DFT results

Task: estimate the r2SCAN+rVV10 result for a 5-layer stack of WSe2 in AbA BcB CaC AcA CaC stacking (stacking written from the bottom layer up, anion sites capitalized) (remark: not checked against measurements).
Answer: mean electrostatic potential at layer 2's atoms minus layer 1's (from the bottom) -40.0 mV, electron transfer upward from layer 1 to layer 2 1.34 ×10¹² cm⁻², mean electrostatic potential at layer 3's atoms minus layer 2's (from the bottom) -47.9 mV, electron transfer upward from layer 2 to layer 3 1.44 ×10¹² cm⁻², mean electrostatic potential at layer 4's atoms minus layer 3's (from the bottom) -0.9 mV and electron transfer upward from layer 3 to layer 4 -0.02 ×10¹² cm⁻²

Task: estimate the LDA result for a 4-layer stack of BN in Ab Bc Ab Ba stacking (stacking written from the bottom layer up, anion sites capitalized) (remark: not checked against measurements).
Answer: mean electrostatic potential at layer 2's atoms minus layer 1's (from the bottom) 157.3 mV, mean electrostatic potential at layer 3's atoms minus layer 2's (from the bottom) -139.4 mV and mean electrostatic potential at layer 4's atoms minus layer 3's (from the bottom) -19.6 mV

Q: What does HSE06 on r2SCAN+rVV10 geometries give for a 5-layer stack of MoS2 in AbA CaC BcB AbA BaB stacking (sites lettered from the bottom, anions in capitals) (remark: not checked against measurements)?
A: The mean electrostatic potential at layer 2's atoms minus layer 1's (from the bottom) is 57.0 mV, the mean electrostatic potential at layer 3's atoms minus layer 2's (from the bottom) is 51.7 mV, the mean electrostatic potential at layer 4's atoms minus layer 3's (from the bottom) is 50.3 mV and the mean electrostatic potential at layer 5's atoms minus layer 4's (from the bottom) is -6.7 mV.

Task: estimate the LDA result for a 5-layer stack of WS2 in AbA CaC AcA BaB AbA stacking (stacking written from the bottom layer up, anion sites capitalized) (remark: not checked against measurements).
Answer: mean electrostatic potential at layer 2's atoms minus layer 1's (from the bottom) 90.1 mV, mean electrostatic potential at layer 3's atoms minus layer 2's (from the bottom) 0.7 mV, mean electrostatic potential at layer 4's atoms minus layer 3's (from the bottom) 78.2 mV and mean electrostatic potential at layer 5's atoms minus layer 4's (from the bottom) -12.2 mV